The band of the bend of OH bonded to Hf and Si (the lower in wavenumber of 2 such; one mode per cell) at the reacting site before the step Hf-O-H* + ZnEt2 → Hf-O-ZnEt* + C2H6 (earlier: HfCl4 binds at O-H and loses Cl as HCl, then H2O replaces the grafted group's Cl with OH, releasing HCl (three times)) on (101) surface of α-cristobalite SiO2 with 4.9 Q³ silanols/nm² (cell covering 1.6 square nanometres) was studied in r²SCAN+rVV10 (remark: such values missed their lab check in r2SCAN+rVV10; less sure, as it couples to atoms that were held), where its harmonic wavenumber equals 521 cm-1.
Within r²SCAN+rVV10, the band of the wag of NH2 bonded to Hf and Si (the highest in wavenumber of 3 such; one mode per cell) at the reacting site after the step N-HfCl3* + N2H4 → N-HfCl2(NHNH2)* + HCl (earlier: HfCl4 binds at N-H and loses Cl as HCl) on β-Si3N4(0001) with 6.0 NH2 and 6.0 NH per nm² (1.5 nm² cell) (remark: such values missed their lab check in r2SCAN+rVV10; the product may have lower forms) is found to have a harmonic wavenumber of 922 cm-1.